Simulation summary

Q: What does r²SCAN on r²SCAN+rVV10 geometries give for one Xe atom in hydrogenated amorphous silicon carbonitride (SiCN:H) with 21% H (modelled as Si46N32C26H28) (at one cell's bottleneck, centred 2.21 Å from the nearest atom of the undisturbed glass, closest contact Xe to H 2.54 Å) (remark: not checked against measurements; the glass is a bond-switching model; bonds of the glass change; the gas only turns or shifts at the saddle; counted from a lower form of the glass)?
A: The percolation barrier for diffusion through the glass, measured from the deepest site is 4.67 eV.

Q: What does rev-vdW-DF2 on r²SCAN+rVV10 geometries give for one Kr atom in amorphous SiBCN with 8% H (modelled as Si28B24N54C8H10) (at one cell's bottleneck, in a ring of 8 Si, 3 B and 11 N atoms, centred 1.94 Å from the nearest atom of the undisturbed glass, closest contact Kr to H 2.37 Å) (remark: not checked against measurements; the glass is a bond-switching model; counted from a lower form of the glass)?
A: The percolation barrier for diffusion through the glass, measured from the deepest site is 2.55 eV.

Task: estimate the r²SCAN+rVV10 result for one Ar atom in a-Al2SiO5 (at one cell's bottleneck, in a ring of 5 Al, 2 Si and 7 O atoms, centred 1.48 Å from the nearest atom of the undisturbed glass, closest contact Ar to O 2.46 Å) (remark: not checked against measurements; a learned potential made the glass; bonds of the glass change; counted from a lower form of the glass).
Answer: percolation barrier for diffusion through the glass, measured from the deepest site 1.95 eV

Task: estimate the r²SCAN+rVV10 result for one triplet O2 molecule in normal-density amorphous SiO2 generated by bond switching (at one cell's bottleneck, in a ring of 7 Si and 7 O atoms, centred 2.46 Å from the nearest atom of the undisturbed glass, closest contact O to O 2.52 Å) (remark: this method missed its lab check on average over such films; the glass is a bond-switching model; the search can miss sites where the gas takes an electron or reacts; a structure isn't fully relaxed).
Answer: percolation barrier for diffusion through the glass, measured from the deepest site 0.72 eV

Task: estimate the PBE0-D3(BJ) on r²SCAN+rVV10 geometries result for one Ar atom in trigonally bonded (sp²) a-BN (at one cell's bottleneck, in a ring of 9 B and 9 N atoms, centred 2.13 Å from the nearest atom of the undisturbed glass, closest contact Ar to N 2.53 Å) (remark: not checked against measurements; the glass is a bond-switching model; bonds of the glass change; counted from a lower form of the glass).
Answer: percolation barrier for diffusion through the glass, measured from the deepest site 1.63 eV